We ran PET-OMAD-S (machine-learned potential) on ZnLi3 (I4/mmm, tetragonal) (at the lattice parameters of Pd3Zn) and found that its frequency of the lowest Γ-point optical mode (negative values denote imaginary frequencies) is 194.3 cm-1.

When ZrHfS4 (C2/c, monoclinic) is calculated with r²SCAN+rVV10, the frequency of the lowest Γ-point optical mode (negative values denote imaginary frequencies) is 58.48 cm-1.

We ran r2SCAN on Tl2SnSe2O8 (R-3m, rhombohedral) and found that its frequency of the lowest Γ-point optical mode (negative values denote imaginary frequencies) is 13.44 cm-1, its average high-frequency dielectric constant is 4.054, its mean long-wavelength refractive index is 2.013 and its birefringence (ne − no) is -0.028.

When HfIn2N3 (P-3m1, trigonal) is calculated with r2SCAN, the frequency of the lowest Γ-point optical mode (negative values denote imaginary frequencies) is 73.78 cm-1.

When CuAuGa2S4 (I-4) is calculated with PET-MAD-S 1.6 (machine-learned potential), the frequency of the lowest Γ-point optical mode (negative values denote imaginary frequencies) is -29.19 cm-1.

When Zn3HgMg2O6 (P3m1, trigonal) is calculated with PBEsol, the frequency of the lowest Γ-point optical mode (negative values denote imaginary frequencies) is 21.28 cm-1.

When Ga2In2BAs5 (I-4m2, tetragonal) is calculated with LDA, the frequency of the lowest Γ-point optical mode (negative values denote imaginary frequencies) is 43.29 cm-1.

We ran r2SCAN on Cu3Sn (P63/mmc) (+1% biaxial strain in the (0001) plane) and found that its frequency of the lowest Γ-point optical mode (negative values denote imaginary frequencies) is 81.69 cm-1.